{"formula": "a shorted capacitor of polar (Pca21) Hf0.5Zr0.5O2 (001) between Cr(110) electrodes", "case": "8 cation planes thick, ordered alloy, bcc Cr strained to fit the film, abrupt single-domain model, polarization counted from cubic fluorite, at the interface that the polarization points toward", "xc": "r²SCAN+rVV10", "remark": "not checked against measurements; the electrode is strained by up to 5.4%", "number of contacts per unit area between film Hf and electrode Cr atoms [per nm²]": 18.9, "d_min(Hf_film–Cr_electrode) [Å]": 2.69, "mean separation of film Hf and electrode Cr atoms in contact across the interface [Å]": 3.16}